Calculated properties

Ba2PdH6 (Cmce) by r²SCAN => ΔE(VB1–VB2) 0.00 eV
HfPd6Sn (P4/mmm) by r²SCAN => volume per atom 15.9 Å3/atom
PtUSe4 (No. 10) by r²SCAN+rVV10 => Drude plasma frequency 1.95 eV, root-mean-square Fermi velocity 2.99 ×10⁵ m/s, ρ·λ 41.9 ×10⁻¹⁶ Ω m², smallest principal plasma frequency 1.03 eV, max. plasma freq. 2.44 eV, best-axis ρλ 28.8 ×10⁻¹⁶ Ω m²
YbRu (Pm-3m) by r²SCAN => reflectance (λ = 450 nm) 39 %, reflectance (λ = 550 nm) 56 %, reflectance (λ = 633 nm) 60 %, reflectance (λ = 650 nm) 61 %
Cs2NaInBi2 (No. 72) by r²SCAN+rVV10 => Cs 5p PDOS per atom integrated over occupied states 6.0, mean energy of the filled cesium 5p states measured from the valence band edge -9.68 eV, In 5s PDOS per atom integrated over occupied states 1.2, mean energy of the filled indium 5s states measured from the valence band edge -5.11 eV, In 5p PDOS per atom integrated over occupied states 1.9, Bi 6s PDOS per atom integrated over occupied states 1.7
Rb3CaNi2F9 (No. 164) by r²SCAN+U => nearest-neighbour Ni–F distance 2.01 angstrom, nearest-neighbour Ca–F distance 2.22 angstrom, nearest-neighbour Rb–F distance 2.92 angstrom
La3Ga3Si2 (No. 63) by r²SCAN => mean Bader charge on lanthanum atoms 1.36 e, mean Bader charge on gallium atoms -0.65 e, mean Bader charge on silicon atoms -1.06 e
SiAsS (No. 2) by r²SCAN+rVV10 => bulk elastic modulus 24 GPa
Y6Mg23Sb (No. 225) by r²SCAN => volume per atom 24.6 Å3/atom
Mg2Au4Zn (No. 12) by r²SCAN => colour parameter L* 89, CIELAB a* 4, b* coordinate in CIELAB colour space 3, CIELAB chroma 5
Ti11PdP8 (No. 55) by r²SCAN => average QTAIM atomic volume of Ti 10.4 Å3, average QTAIM atomic volume of Pd 17.7 Å3, average QTAIM atomic volume of P 21.1 Å3
Ta3W (Cmmm) by r²SCAN => absorptive part ε2 of the interband dielectric function averaged from 800 to 2500 nm 19
Bi5CoFe4O15 (No. 1) by r²SCAN+U => calculated band-gap energy 1.58 eV
La6Al2C (No. 225) by r²SCAN => electron population outside the atomic regions per formula unit 0.11
Li2CdPb (F-43m) by r²SCAN => volume-normalized absorption cross section of a small nanosphere in water (400–700 nm) 7.3 μm²/μm³, volume-normalized absorption cross section of a small nanosphere in water (700–1350 nm) 5.1 μm²/μm³
NaAgF3 (No. 14) by r²SCAN => average QTAIM atomic volume of Na 8.4 Å3, average QTAIM atomic volume of Ag 16.1 Å3, average QTAIM atomic volume of F 15.2 Å3
BaLa2F8 (No. 12) by r²SCAN => ΔE(VB1–VB2) 0.08 eV
CeAu4Si2 (Cmmm) by r²SCAN => magnetic moment at the Ce site 0.98 μB
Ni6InBi (No. 123) by r²SCAN => G-modulus 71.4 GPa, E 188 GPa, Poisson ratio 0.31, theoretical density 10.7 g/cm^3, modulus of hydrostatic compression 168 GPa, elastic anisotropy index Aᵁ 0.38
La2ZnBi4 (No. 115) by r²SCAN+rVV10 => La 5d contribution to N(EF) in states per eV per La atom 0.19, La 4f contribution to N(EF) in states per eV per La atom 0.092, Zn 3d contribution to N(EF) in states per eV per Zn atom 0.007, Bi 6s contribution to N(EF) in states per eV per Bi atom 0.021, Bi 6p contribution to N(EF) in states per eV per Bi atom 0.38
CH7N5O3 (No. 2) by r²SCAN+rVV10 => effective electron mass at 19° to the [1−10] direction 3.5 m₀, effective mass of electrons at an angle of 13° to the normal of the ab plane 6.2 m₀, effective electron mass at 29° to the [11−1] direction 9.8 m₀
Zr2Rh2Zn (No. 71) by r²SCAN => nearest-neighbour Rh–Zn distance 2.57 angstrom, nearest-neighbour Zr–Rh distance 2.68 angstrom
Zr4RhPt (No. 65) by r²SCAN => volume per atom 19.6 Å3/atom
Ba2AgSi3 (No. 70) by r²SCAN => E_form -0.52 eV per atom
KV4O8 (C2/m) by r²SCAN+U shifted to the HSE06 gap => RI at 589 nm (along b) 2.23, refractive index for 589 nm light polarised at an angle of 19° to the a-axis 2.29, refractive index n for 589 nm light polarised at 20° to the c axis 2.92
Ba2GaSn2 (No. 38) by r²SCAN => maximum ρλ over the transport axes 82.1 ×10⁻¹⁶ Ω m²
Ba3Ag2Zn2 (No. 71) by r²SCAN => volume per atom 33.1 Å3/atom
Cs2NaNbF6 (No. 225) by r²SCAN => magnitude of the Na quadrupole coupling constant 0.598 MHz, highest ν_NQR(Na) 0.299 MHz, principal EFG component Vzz at the Nb site -12.0 ×10²¹ V/m², η of the EFG at Nb 0.00, magnitude of the Nb quadrupole coupling constant 92.7 MHz, highest ν_NQR(Nb) 15.4 MHz
NaMgMnBr5 (No. 15) by r²SCAN+U+rVV10 => E_form -1.48 eV per atom
NbV3O8 (No. 8) by HSE06 => size of the largest magnetic moment inside any vanadium atomic sphere 1.42 μB, size of the largest magnetic moment inside any oxygen atomic sphere 0.12 μB
CaMg3Ta2N6 (No. 12) by r²SCAN => binding energy per atom relative to free atoms (SOC included) 5.53 eV per atom
Mn2AuS4 (Fd-3m) by r²SCAN => dip position in the reflection spectrum 650 nm, dip reflectivity R_dip 32 %